Calculations on the point defect Mg_{Si} (site 2 of 7) in GeSi₁₁ (Pmm2) (1 of 22 replaced) with GFN1-xTB (tight binding) yield a calculated highest occupied to lowest unoccupied eigenvalue gap of 0.173 eV.
With GFN1-xTB (tight binding), we obtain for the point defect Al_{Si} in SiGe (P-6m2) (6.25% Al doping, +0.8% biaxial strain in the (0001) plane) a calculated highest occupied to lowest unoccupied eigenvalue gap of 0.000 eV.
Calculations on the point defect Bi_{Te} (site 3 of 4) in hexagonal GST147 (1 of 21 replaced) with rev-vdW-DF2 yield a calculated highest occupied to lowest unoccupied eigenvalue gap of 0.000 eV.
Calculations on the point defect Cd_{Li} in lithium nickel vanadate (LiNiVO₄) (Cmcm) (1 of 4 replaced) with PBE yield a calculated highest occupied to lowest unoccupied eigenvalue gap of 0.000 eV.
Calculations on Mg2Pb3SnS6 (P3m1) with TPSS yield a calculated highest occupied to lowest unoccupied eigenvalue gap of 0.102 eV.
With PBE, we obtain for a neutral Al-on-Sb antisite in Al2PSb (P-4m2) (32-atom cell) (remark: doubtful: the moment doesn't fit the electron count, so bands are partly filled on this k-mesh) a calculated highest occupied to lowest unoccupied eigenvalue gap of 0.000 eV.
With PBEsol, we obtain for the point defect As_{S} (site 2 of 5) in Hg₈S₅Se₃ (P3m1) (with 6.67% arsenic) a calculated highest occupied to lowest unoccupied eigenvalue gap of 0.000 eV.
With HSE06+D3(BJ), we obtain for the point defect N_{O} in 2H-silver gallate (with 25% nitrogen) (remark: doubtful: the step to a band edge, which was taken from another method's bands, may not hold here) a calculated highest occupied to lowest unoccupied eigenvalue gap of 0.000 eV.
With PBE, we obtain for LaSc₃N₄ (Cmmm) a calculated highest occupied to lowest unoccupied eigenvalue gap of 0.000 eV.
With PBE+D3(BJ), we obtain for Pt₃S₂Se₄ (C2/m) a calculated highest occupied to lowest unoccupied eigenvalue gap of 0.000 eV.
Calculations on the point defect Cu_{Ir} in IrCo₃Si₄ (R3) (1 of 4 replaced) with AM05 yield a calculated highest occupied to lowest unoccupied eigenvalue gap of 0.000 eV.
With PBE, we obtain for a neutral P vacancy in Na3Sc3Ag6As4P2 (P321) (36-atom cell) (remark: doubtful: the moment doesn't fit the electron count, so bands are partly filled on this k-mesh) a calculated highest occupied to lowest unoccupied eigenvalue gap of 0.000 eV.
Calculations on the point defect Ti_{Sc} (site 3 of 3) in Sc₅GaN₆ (P-3m1) (1 of 20 replaced) with rev-vdW-DF2 yield a calculated highest occupied to lowest unoccupied eigenvalue gap of 0.000 eV.
With PBEsol, we obtain for the point defect Sn_{As} in Ga₃AsSb₂ (I-4m2) (1 of 5 replaced) a calculated highest occupied to lowest unoccupied eigenvalue gap of 0.000 eV.
With PBE+D3(BJ), we obtain for the point defect v_{Sn}[0] in GeSiCSn (Pmn2₁) (32 atoms/cell) a calculated highest occupied to lowest unoccupied eigenvalue gap of 0.000 eV.
With PBE, we obtain for Te substituting for Sb (site 1 of 4) in Ga5Al2As3Sb4 (R3m) (25% Te) a calculated highest occupied to lowest unoccupied eigenvalue gap of 0.000 eV.